When an O atom (neighbours Zn at 1.91 Å (which has 4 O), In at 2.09 Å (5 O), In at 2.18 Å (6 O), In at 2.27 Å (6 O)) in amorphous InGaZnO4 (defect-free, quenched sample 4, 1 eV broadening, energy scale calibrated to ZnO's measured peak) is calculated with r2SCAN with a full core hole (remark: such values missed their lab check; a learned potential made the glass), the O K-edge XANES onset energy at σ = 0.25 Mb is 532.13 eV, the O K-edge XAS centroid (528–548 eV) is 538.47 eV, the photon energy of the 1st of 3 absorption maxima at the oxygen K edge is 534.1 eV, the photon energy of O K-edge absorption peak 2 of 3 is 537.2 eV and the energy of the 3rd of 3 absorption maxima at the oxygen K edge is 539.7 eV.

We ran LAK with a full core hole on r2SCAN geometries on an O atom (neighbours Ga at 1.78 Å (which has 4 O), Zn at 1.91 Å (4 O), In at 2.08 Å (6 O)) in amorphous In-Ga-Zn oxide (In:Ga:Zn = 1:3:6) (defect-free, quenched sample 2, 1 eV broadening, energy scale calibrated to ZnO's measured peak) (remark: such values missed their lab check; a learned potential made the glass) and found that its O K-edge XANES onset energy at σ = 0.25 Mb is 531.99 eV, its O K-edge XAS centroid (528–548 eV) is 538.67 eV, its photon energy of the 1st of 3 absorption maxima at the oxygen K edge is 533.7 eV, its photon energy of O K-edge absorption peak 2 of 3 is 536.5 eV and its energy of the 3rd of 3 absorption maxima at the oxygen K edge is 541.0 eV.

When an O atom (neighbours In at 2.11 Å (which has 5 O), In at 2.13 Å (6 O), In at 2.16 Å (6 O), In at 2.44 Å (5 O)) in glassy In$_{2}$O$_{3}$ (pristine, quenched model 4, 1 eV broadening, energies calibrated against the measured ZnO peak) is calculated with LAK with a full core hole on r2SCAN geometries (remark: such values missed their lab check; a learned potential made the glass), the O K-edge XANES onset energy at σ = 0.25 Mb is 531.56 eV, the O K-edge XAS centroid (528–548 eV) is 538.36 eV, the photon energy of the 1st of 2 absorption maxima at the oxygen K edge is 533.4 eV and the photon energy of O K-edge absorption peak 2 of 2 is 540.3 eV.

We ran r2SCAN with a full core hole on an O atom (neighbours Ga at 1.94 Å (which has 4 O), Ga at 1.98 Å (3 O), In at 2.23 Å (6 O), In at 2.41 Å (5 O); 1.71 Å from the defect) at an O vacancy (charge 0; the missing O was bonded to 1 In and 2 Ga; nearest metals Ga at 1.4 Å, In at 1.9 Å, Ga at 2.0 Å, In at 3.5 Å and In at 3.6 Å) in amorphous In-Ga-Zn oxide (In:Ga:Zn = 4:1:1) (1 eV broadening, energy scale calibrated to ZnO's measured peak) (remark: such values missed their lab check; a learned potential made the glass) and found that its O K-edge XANES onset energy at σ = 0.25 Mb is 531.98 eV, its O K-edge XAS centroid (528–548 eV) is 538.10 eV, its photon energy of the 1st of 2 absorption maxima at the oxygen K edge is 533.6 eV and its photon energy of O K-edge absorption peak 2 of 2 is 536.9 eV.

We ran LAK with a full core hole on r2SCAN geometries on an O atom (neighbours Zn at 1.91 Å (which has 4 O), In at 2.05 Å (5 O), In at 2.26 Å (6 O)) in amorphous phase of In-Ga-Zn-O with 1:1:2 cation stoichiometry (pristine, quenched model 1, 1 eV broadening, energies calibrated against the measured ZnO peak) (remark: such values missed their lab check; a learned potential made the glass) and found that its O K-edge XANES onset energy at σ = 0.25 Mb is 530.97 eV, its O K-edge XAS centroid (528–548 eV) is 538.21 eV, its photon energy of the 1st of 4 absorption maxima at the oxygen K edge is 533.3 eV, its photon energy of O K-edge absorption peak 2 of 4 is 536.2 eV, its energy of the 3rd of 4 absorption maxima at the oxygen K edge is 538.7 eV and its oxygen K-edge absorption peak energy (4th of 4 peaks) is 546.7 eV.

When an O atom (of a hydroxyl; neighbours Ga at 1.92 Å (which has 4 O), Zn at 2.09 Å (4 O), Zn at 2.14 Å (4 O); H at 1.004 Å; 1.0 Å from the defect) at interstitial H (charge +1; as a hydroxyl; nearest metals Ga at 2.5 Å, Zn at 2.5 Å, Zn at 2.5 Å, Zn at 2.6 Å and Zn at 2.9 Å) in amorphous In-Ga-Zn oxide (In:Ga:Zn = 1:1:4) (1 eV broadening, energy scale calibrated to ZnO's measured peak) is calculated with r2SCAN with half a core hole (remark: such values missed their lab check; a learned potential made the glass), the O K-edge XANES onset energy at σ = 0.25 Mb is 534.30 eV, the O K-edge XAS centroid (528–548 eV) is 540.10 eV, the photon energy of the 1st of 2 absorption maxima at the oxygen K edge is 537.7 eV and the photon energy of O K-edge absorption peak 2 of 2 is 540.6 eV.

When an O atom (neighbours Zn at 1.94 Å (which has 4 O), In at 2.14 Å (6 O), In at 2.22 Å (5 O), Ga at 2.24 Å (5 O)) in amorphous phase of In-Ga-Zn-O with 2:2:1 cation stoichiometry (pristine, quenched model 1, 1 eV broadening, energies calibrated against the measured ZnO peak) is calculated with LAK with a full core hole on r2SCAN geometries (remark: such values missed their lab check; a learned potential made the glass), the O K-edge XANES onset energy at σ = 0.25 Mb is 531.58 eV, the O K-edge XAS centroid (528–548 eV) is 538.17 eV, the photon energy of the 1st of 4 absorption maxima at the oxygen K edge is 533.5 eV, the photon energy of O K-edge absorption peak 2 of 4 is 536.6 eV, the energy of the 3rd of 4 absorption maxima at the oxygen K edge is 539.6 eV and the oxygen K-edge absorption peak energy (4th of 4 peaks) is 544.4 eV.

We ran r2SCAN with a full core hole on an O atom (of a hydroxyl; neighbours Ga at 1.91 Å (which has 5 O), Ga at 1.95 Å (5 O); H at 0.978 Å; 0.98 Å from the defect) at interstitial H (charge +1; as a hydroxyl; nearest metals Ga at 2.4 Å, In at 2.5 Å, Ga at 2.5 Å, In at 2.6 Å and In at 3.3 Å) in amorphous In-Ga-O with In:Ga = 3:1 (convolved with a 1 eV broadening function, energies calibrated on the observed peak of ZnO) (remark: such values missed their lab check; a learned potential made the glass) and found that its O K-edge XANES onset energy at σ = 0.25 Mb is 534.24 eV, its O K-edge XAS centroid (528–548 eV) is 539.98 eV, its photon energy of the 1st of 3 absorption maxima at the oxygen K edge is 536.4 eV, its photon energy of O K-edge absorption peak 2 of 3 is 539.5 eV and its energy of the 3rd of 3 absorption maxima at the oxygen K edge is 547.1 eV.

When an O atom (neighbours In at 2.06 Å (which has 5 O), In at 2.13 Å (6 O), In at 2.15 Å (5 O); 2.97 Å from the defect) at an O vacancy (charge +2; the missing O was bonded to 1 In and 2 Ga; nearest metals In at 2.1 Å, Ga at 2.6 Å, Ga at 2.7 Å, Zn at 3.2 Å and In at 3.3 Å) in amorphous phase of In-Ga-Zn-O with 2:1:1 cation stoichiometry (convolved with a 1 eV broadening function, energies calibrated on the observed peak of ZnO) is calculated with r2SCAN with a full core hole (remark: such values missed their lab check; a learned potential made the glass), the O K-edge XANES onset energy at σ = 0.25 Mb is 531.10 eV, the O K-edge XAS centroid (528–548 eV) is 538.15 eV, the photon energy of the 1st of 3 absorption maxima at the oxygen K edge is 533.1 eV, the photon energy of O K-edge absorption peak 2 of 3 is 537.8 eV and the energy of the 3rd of 3 absorption maxima at the oxygen K edge is 543.8 eV.

We ran r2SCAN with half a core hole on an O atom (neighbours Ga at 1.86 Å (which has 4 O), Ga at 1.96 Å (4 O), In at 2.27 Å (5 O), In at 2.57 Å (6 O); 2.08 Å from the defect) at an O vacancy (charge 0; the missing O was bonded to 1 In, 2 Ga and 1 Zn; nearest metals In at 1.7 Å, Ga at 2.0 Å, Zn at 2.1 Å, Ga at 2.2 Å and In at 3.7 Å) in amorphous phase of In-Ga-Zn-O with 3:1:2 cation stoichiometry (convolved with a 1 eV broadening function, energies calibrated on the observed peak of ZnO) (remark: such values missed their lab check; a learned potential made the glass; it may ionize in a larger cell) and found that its O K-edge XANES onset energy at σ = 0.25 Mb is 531.86 eV, its O K-edge XAS centroid (528–548 eV) is 538.73 eV, its photon energy of the 1st of 3 absorption maxima at the oxygen K edge is 533.7 eV, its photon energy of O K-edge absorption peak 2 of 3 is 536.9 eV and its energy of the 3rd of 3 absorption maxima at the oxygen K edge is 540.7 eV.

We ran r2SCAN with half a core hole on the mean spectrum of 32 random O atoms in amorphous phase of In-Ga-Zn-O with 2:1:2 cation stoichiometry (pristine, broadened by 1 eV, energies aligned to the experimental peak of ZnO) (remark: such values missed their lab check; a learned potential made the glass) and found that its O K-edge XANES onset energy at σ = 0.25 Mb is 531.68 eV, its O K-edge XAS centroid (528–548 eV) is 538.72 eV, its photon energy of the 1st of 2 absorption maxima at the oxygen K edge is 534.7 eV and its photon energy of O K-edge absorption peak 2 of 2 is 537.5 eV.

When an O atom (of a hydroxyl; neighbours In at 2.15 Å (which has 6 O), In at 2.24 Å (5 O), In at 2.36 Å (6 O); H at 1.065 Å; 1.06 Å from the defect) at interstitial H (charge +1; as a hydroxyl; nearest metals In at 2.6 Å, In at 2.6 Å, In at 2.7 Å, In at 2.8 Å and In at 2.8 Å) in amorphous In-Zn oxide (In:Zn = 1:1) (1 eV broadening, energy scale calibrated to ZnO's measured peak) is calculated with r2SCAN with a full core hole (remark: such values missed their lab check; a learned potential made the glass; includes a lasting rearrangement of the glass), the O K-edge XANES onset energy at σ = 0.25 Mb is 532.41 eV, the O K-edge XAS centroid (528–548 eV) is 539.41 eV, the photon energy of the 1st of 2 absorption maxima at the oxygen K edge is 533.7 eV and the photon energy of O K-edge absorption peak 2 of 2 is 540.7 eV.

We ran r2SCAN with a full core hole on an O atom (of a hydroxyl; neighbours Ga at 2.04 Å (which has 5 O), In at 2.28 Å (5 O), In at 2.34 Å (6 O); H at 0.979 Å; 0.98 Å from the defect) at interstitial H (charge +1; as a hydroxyl; nearest metals Ga at 2.5 Å, Zn at 2.6 Å, In at 2.7 Å, In at 2.9 Å and In at 3.1 Å) in amorphous phase of In-Ga-Zn-O with 3:1:1 cation stoichiometry (convolved with a 1 eV broadening function, energies calibrated on the observed peak of ZnO) (remark: such values missed their lab check; a learned potential made the glass) and found that its O K-edge XANES onset energy at σ = 0.25 Mb is 533.59 eV, its O K-edge XAS centroid (528–548 eV) is 539.19 eV, its photon energy of the 1st of 2 absorption maxima at the oxygen K edge is 536.2 eV and its photon energy of O K-edge absorption peak 2 of 2 is 539.3 eV.

When an O atom (neighbours Zn at 1.91 Å (which has 4 O), Zn at 1.91 Å (4 O), In at 2.04 Å (5 O)) in amorphous phase of In-Ga-Zn-O with 5:1:6 cation stoichiometry (pristine, quenched model 3, 1 eV broadening, energies calibrated against the measured ZnO peak) is calculated with r2SCAN with a full core hole (remark: such values missed their lab check; a learned potential made the glass), the O K-edge XANES onset energy at σ = 0.25 Mb is 531.57 eV, the O K-edge XAS centroid (528–548 eV) is 538.46 eV, the photon energy of the 1st of 2 absorption maxima at the oxygen K edge is 533.9 eV and the photon energy of O K-edge absorption peak 2 of 2 is 544.5 eV.

We ran r2SCAN with a full core hole on an O atom (neighbours Ga at 1.87 Å (which has 4 O), In at 2.11 Å (4 O), In at 2.15 Å (5 O); 2.5 Å from the defect) at an O vacancy (charge 0; the missing O was bonded to 3 In; nearest metals In at 1.8 Å, In at 2.3 Å, In at 2.3 Å, In at 3.1 Å and In at 3.6 Å) in amorphous phase of In-Ga-Zn-O with 10:1:1 cation stoichiometry (convolved with a 1 eV broadening function, energies calibrated on the observed peak of ZnO) (remark: such values missed their lab check; a learned potential made the glass; it may ionize in a larger cell) and found that its O K-edge XANES onset energy at σ = 0.25 Mb is 531.43 eV, its O K-edge XAS centroid (528–548 eV) is 538.35 eV, its photon energy of the 1st of 3 absorption maxima at the oxygen K edge is 534.2 eV, its photon energy of O K-edge absorption peak 2 of 3 is 537.0 eV and its energy of the 3rd of 3 absorption maxima at the oxygen K edge is 545.6 eV.

When an O atom (neighbours Zn at 2.00 Å (which has 4 O), In at 2.09 Å (5 O), In at 2.20 Å (5 O), In at 2.45 Å (6 O); 2.23 Å from the defect) at an O vacancy (charge +2; the missing O was bonded to 2 In, 1 Ga and 1 Zn; nearest metals Zn at 2.0 Å, In at 2.3 Å, In at 2.4 Å, Ga at 2.5 Å and Ga at 2.7 Å) in amorphous phase of In-Ga-Zn-O with 4:2:3 cation stoichiometry (convolved with a 1 eV broadening function, energies calibrated on the observed peak of ZnO) is calculated with r2SCAN with half a core hole (remark: such values missed their lab check; a learned potential made the glass), the O K-edge XANES onset energy at σ = 0.25 Mb is 531.15 eV, the O K-edge XAS centroid (528–548 eV) is 538.21 eV, the photon energy of the 1st of 3 absorption maxima at the oxygen K edge is 533.7 eV, the photon energy of O K-edge absorption peak 2 of 3 is 538.5 eV and the energy of the 3rd of 3 absorption maxima at the oxygen K edge is 545.1 eV.